Computed values

We ran r²SCAN on Ir$_2$Ba$_3$O$_9$ (R-3c, rhombohedral) and found that its shear modulus is 32 GPa and its Young's modulus is 85 GPa.